Calculated properties

low-density a-InGaZnO4 (ρ = 5.24 g/cm³), O atom (bonded to 2 In and 1 Ga at 1.89 to 2.21 Å), defect-free, quenched sample 2
functional: HSE06 on r2SCAN geometries
remark: such values missed their lab check; a learned potential made the glass
¹⁷O quadrupolar coupling constant C_Q: 6.59 MHz